Simulation summary

Calculations on the Ga–In antisite pair in ordered In₀.₅Ga₀.₅F₃ [R-3] (charge: 0) with r2SCAN meta-GGA yield an energy to exchange two nearby atoms of 0.40 eV. Calculations on a substitutional bromine impurity at the selenium site in PtSeSn [Pca2₁] (in the growth that favours it most) with r2SCAN with HSE06 band edges (remark: further charges may be stable) yield a formation energy with Fermi level at valence band top (charge +1) of 0.49 eV and a formation energy with Fermi level at valence band top (charge 0) of 1.13 eV. Calculations on the AuS₄V₂ (010) surface [Imm2] (terminated by a half-occupied layer of Au, with 2 S beneath, from the bulk band edges) with r2SCAN meta-GGA yield an ionization energy of 4.98 eV. With r2SCAN meta-GGA, we obtain for the (100) surface of Zr6Pt7Al16 [Fm-3m] (ending in 4 Al over Zr4Pt3) a work function of 4.25 eV.